Computed values

Calculations on Na2CeScSe4 [P2/m, no. 10] with r2SCAN+rVV10 yield a computed smallest direct band-gap energy Eg,dir of 0.41 eV.
With HSE06, we obtain for BiMgF6 [P-31c] a computed smallest direct band-gap energy Eg,dir of 1.58 eV and a computed Eg (with SOC) of 1.31 eV.
With HSE06, we obtain for CsRbTiF6 [P312] a computed smallest direct band-gap energy Eg,dir of 7.23 eV and a computed Eg (with SOC) of 7.22 eV.
Calculations on K3NaMg2Cl8 [P-3m1, no. 164] with HSE06 yield a computed smallest direct band-gap energy Eg,dir of 6.29 eV and a computed Eg (with SOC) of 6.28 eV.
With HSE06, we obtain for BaHf(BO3)2 [R-3, no. 148] a computed smallest direct band-gap energy Eg,dir of 6.61 eV, a computed Eg (with SOC) of 6.60 eV and a computed SOC-corrected minimum direct gap of 6.60 eV.
Calculations on CsCe2Br6 [P-31m] with HSE06 yield a computed smallest direct band-gap energy Eg,dir of 0.81 eV.
With HSE06, we obtain for BaIrSbO6 [P312, no. 149] a computed smallest direct band-gap energy Eg,dir of 1.77 eV.
Calculations on Sr3Mn2PuO9 [C2/m, no. 12] with HSE06 yield a computed smallest direct band-gap energy Eg,dir of 1.41 eV.
Calculations on trirutile-type lithium hexafluoromolybdate(IV) with HSE06 yield a computed smallest direct band-gap energy Eg,dir of 2.29 eV.
With HSE06, we obtain for MnCl2·H2O [Pnma, no. 62] a computed smallest direct band-gap energy Eg,dir of 4.91 eV.
With r2SCAN+rVV10, we obtain for Cs2RbUSe4 [P2/m, no. 10] a computed smallest direct band-gap energy Eg,dir of 0.96 eV and a computed Eg (with SOC) of 0.69 eV.
Calculations on Na3Tb2DyS6 [C2/m] with HSE06 (remark: 4f levels left out) yield a computed smallest direct band-gap energy Eg,dir of 3.55 eV.
With HSE06, we obtain for beta-HfNBr [R-3m] a computed smallest direct band-gap energy Eg,dir of 3.49 eV, a computed Eg (with SOC) of 2.76 eV and a computed SOC-corrected minimum direct gap of 3.47 eV.
With r2SCAN+rVV10, we obtain for BaSr2MgI8 [P2/m, no. 10] a computed smallest direct band-gap energy Eg,dir of 3.60 eV and a computed Eg (with SOC) of 3.34 eV.
With HSE06, we obtain for LiAmCl4 [I41/a, no. 88] a computed smallest direct band-gap energy Eg,dir of 2.94 eV.
Calculations on Rb2(PF6)Cl [C2/m, no. 12] with r²SCAN yield a computed smallest direct band-gap energy Eg,dir of 5.71 eV.
Calculations on K3LiNp2O6 [C2/m, no. 12] with HSE06 yield a computed smallest direct band-gap energy Eg,dir of 3.33 eV.
With HSE06, we obtain for Ba2MnTiSe6 [P-3m1, no. 164] a computed smallest direct band-gap energy Eg,dir of 0.17 eV.
With HSE06, we obtain for C8H4CuN4NiS4 [P42/mmc, no. 131] a computed smallest direct band-gap energy Eg,dir of 1.49 eV.
With HSE06, we obtain for AcAl3(BO3)4 [R32] a computed smallest direct band-gap energy Eg,dir of 7.45 eV, a computed Eg (with SOC) of 7.19 eV and a computed SOC-corrected minimum direct gap of 7.40 eV.
With HSE06, we obtain for Ag5AsSe4Cl2 [Amm2, no. 38] a computed smallest direct band-gap energy Eg,dir of 1.47 eV and a computed Eg (with SOC) of 1.41 eV.
With HSE06, we obtain for C18H16FNO [P21, no. 4] a computed smallest direct band-gap energy Eg,dir of 4.07 eV and a computed Eg (with SOC) of 4.07 eV.
With r2SCAN+rVV10, we obtain for C6H2O2Br4 [P21/c] a computed smallest direct band-gap energy Eg,dir of 2.96 eV.
Calculations on FrAuPo [Pmma] with HSE06 yield a computed smallest direct band-gap energy Eg,dir of 1.58 eV, a computed Eg (with SOC) of 1.25 eV and a computed SOC-corrected minimum direct gap of 1.29 eV.